PBE0-D3(BJ)//ωB97X-D3(BJ) gives the reactant complex of the gas-phase protolysis Al(CH3CH(CH3)O)(CH3)2 + CH3SH → Al(CH3S)(CH3)2 + CH3CH(CH3)OH (singlet) (remark: not checked against measurements) a relative enthalpy at 298 K (vs. separated reactants) of -61.4 kJ/mol.